Calculated properties

| crystal | space group | system | method | result |
|---|---|---|---|---|
| monoclinic In2AuBa8 | C2/m, No. 12 | - | r2SCAN meta-GGA | lattice parameter a 21.28 angstrom; b-axis lattice constant 5.973 angstrom; unit-cell parameter c 8.152 angstrom; ρ 5.124 g cm⁻³; average nearest-neighbor distance 3.508 angstrom; conventional unit-cell parameter β 107.4 degrees |
| cubic SnInCu | F-43m, No. 216 | - | r2SCAN meta-GGA | lattice parameter a 6.349 angstrom; ρ 7.711 g cm⁻³; average nearest-neighbor distance 2.749 angstrom; minimum distance between any two atoms 2.749 angstrom |
| hexagonal Pd3Ti3Ge2Si | P-62m, No. 189 | - | r2SCAN meta-GGA | lattice parameter a 6.564 angstrom; unit-cell parameter c 3.678 angstrom; ρ 7.698 g cm⁻³; average nearest-neighbor distance 2.551 angstrom; Pd–neighbour distance averaged over the 4 closest atoms 2.486 angstrom |
| cubic AgCo4Hf | F-43m, No. 216 | Al substitutional on Co (Al_Co), substitution level 1/16 | r2SCAN meta-GGA | lattice parameter a 6.853 angstrom; average of the 6 shortest interatomic distances from the doping site 2.448 angstrom; change in cell volume per atom 1.030 % |
| rhombohedral IrSc6O12 | R-3, No. 148 | - | HSE06 hybrid DFT | lattice parameter a 9.225 angstrom; unit-cell parameter c 8.709 angstrom; ρ 5.075 g cm⁻³; average nearest-neighbor distance 1.988 angstrom; Sc–neighbour distance averaged over the 6 closest atoms 2.125 angstrom |
| tetragonal AuPtCa2N | P4/mmm, No. 123 | - | r2SCAN meta-GGA | lattice parameter a 4.989 angstrom; unit-cell parameter c 3.859 angstrom |
| CaCu2GeS4 | I-42m | - | r2SCAN meta-GGA | lattice parameter a 5.885 angstrom; unit-cell parameter c 9.429 angstrom |
| tetragonal AgAu2 | I4/mmm, No. 139 | - | r2SCAN meta-GGA | lattice parameter a 2.903 angstrom; unit-cell parameter c 12.41 angstrom |
| Y3AlC3 | Pmma | B substituting for C (next to 1 Al), 1 in 12 | r2SCAN meta-GGA | lattice parameter a 7.061 angstrom; b-axis lattice constant 3.608 angstrom; unit-cell parameter c 10.01 angstrom; ⟨dNN⟩ at the dopant site 2.105 angstrom; change in cell volume per atom 1.301 % |
| tetragonal ZnCuLa4 | P4/mmm, No. 123 | - | r2SCAN meta-GGA | lattice parameter a 3.779 angstrom; unit-cell parameter c 12.62 angstrom |
| tetragonal PtIr2 | I4/mmm, No. 139 | - | r2SCAN meta-GGA | lattice parameter a 2.734 angstrom; unit-cell parameter c 11.71 angstrom; ρ 21.98 g cm⁻³; average nearest-neighbor distance 2.681 angstrom; minimum distance between any two atoms 2.655 angstrom |
| PbFCl-type CaFCl | - | O substitutional on Cl (O_Cl), (001)-oriented, in-plane biaxial strain of +1.2%, 1 of 8 sites doped | DFT (PBEsol) | lattice parameter a 3.892 angstrom; unit-cell parameter c 6.630 angstrom; average of the 13 shortest interatomic distances from the doping site 2.993 angstrom; change in cell volume per atom -0.411 % |
| B20 CoSi | - | Sb substitutional on Co (Sb_Co), substitution level 1/16 | r2SCAN meta-GGA | lattice parameter a 4.455 angstrom; average of the 13 shortest interatomic distances from the doping site 2.657 angstrom; change in cell volume per atom 5.016 % |
| cubic double perovskite ReZnBa2O6 | - | Sr substitutional on Ba (Sr_Ba), substitution level 1/8 | r2SCAN meta-GGA | lattice parameter a 8.078 angstrom; average of the 12 shortest interatomic distances from the doping site 2.824 angstrom; change in cell volume per atom -0.807 % |
| hexagonal GaRhMg2 | P63/mmc, No. 194 | Pb substitutional on Ga (Pb_Ga), substitution level 1/8 | r2SCAN meta-GGA | lattice parameter a 4.360 angstrom; unit-cell parameter c 8.657 angstrom; average of the 3 shortest interatomic distances from the doping site 2.647 angstrom; change in cell volume per atom 1.856 % |
| tetragonal PtCoSi | P4/nmm, No. 129 | - | r2SCAN meta-GGA | lattice parameter a 3.574 angstrom; unit-cell parameter c 5.910 angstrom; ρ 12.41 g cm⁻³; average nearest-neighbor distance 2.297 angstrom; Co–neighbour distance averaged over the 12 closest atoms 2.529 angstrom |
| hexagonal PtBa | P63/mmc, No. 194 | Al substitutional on Pt (Al_Pt), x_Al = 6.25% | r2SCAN meta-GGA | lattice parameter a 5.124 angstrom; unit-cell parameter c 5.437 angstrom; average of the 2 shortest interatomic distances from the doping site 2.509 angstrom; change in cell volume per atom 1.564 % |
| tetragonal YLaO2Te | I4mm, No. 107 | S substitutional on Te (S_Te), substitution level 1/5 | r2SCAN meta-GGA | lattice parameter a 3.997 angstrom; unit-cell parameter c 12.79 angstrom; average of the 22 shortest interatomic distances from the doping site 3.753 angstrom; change in cell volume per atom -1.743 % |
| orthorhombic Si8C7Ge | Amm2, No. 38 | - | r2SCAN meta-GGA | lattice parameter a 6.388 angstrom; b-axis lattice constant 6.376 angstrom; unit-cell parameter c 8.984 angstrom |
| RbK2Cu3As2 | R-3m | Ge substituting for As, 1 in 8 | r2SCAN meta-GGA | lattice parameter a 5.812 angstrom; unit-cell parameter c 20.70 angstrom; average of the 3 shortest interatomic distances from the doping site 2.369 angstrom; change in cell volume per atom 0.790 % |
| tetragonal IrFeO4 | I41md, No. 109 | Co substitutional on Fe (Co_Fe), substitution level 1/4 | r2SCAN meta-GGA | lattice parameter a 6.210 angstrom; unit-cell parameter c 6.017 angstrom; average of the 6 shortest interatomic distances from the doping site 1.899 angstrom; change in cell volume per atom -0.261 % |
| monoclinic Pd3Pt2Fe4 | C2/m, No. 12 | - | r2SCAN meta-GGA | lattice parameter a 8.418 angstrom; b-axis lattice constant 3.817 angstrom; unit-cell parameter c 8.146 angstrom; ρ 12.34 g cm⁻³; average nearest-neighbor distance 2.648 angstrom; conventional unit-cell parameter β 106.3 degrees |
| orthorhombic Ag3PSe4 | Pmn21, No. 31 | - | r2SCAN meta-GGA | lattice parameter a 7.962 angstrom; b-axis lattice constant 7.340 angstrom; unit-cell parameter c 6.674 angstrom |
| wurtzite ZnTe | P63mc | Be substituting for Zn, 1 in 18 | r2SCAN meta-GGA | lattice parameter a 4.295 angstrom; unit-cell parameter c 7.071 angstrom; average of the 4 shortest interatomic distances from the doping site 2.494 angstrom; change in cell volume per atom -1.240 % |